DFT results

At the hybrid DFT (HSE06) level, a (101)-oriented AuCuIn₄ surface (P4/mmm) (14.8 Å thin film) (remark: doubtful: it includes the strain energy of another functional's geometry) shows a surface energy γ of 0.69 J/m^2. At the DFT-LDA level, a (100)-oriented Ag₃Sn surface (Imm2) (7.8 Å thin film) (remark: doubtful: it includes the strain energy of another functional's geometry) shows a surface energy γ of 1.04 J/m^2. According to BEEF-vdW, a (100)-oriented Ga₂AsSb surface (P2₁) (3.8 Å thin film) (remark: doubtful: it includes the strain energy of another functional's geometry) has a surface energy γ of 0.26 J/m^2. According to DFT (r2SCAN), a (100)-oriented TaNb₆Mo₂ surface (C2/m) (4.9 Å thin film) has a surface energy γ of 2.82 J/m^2.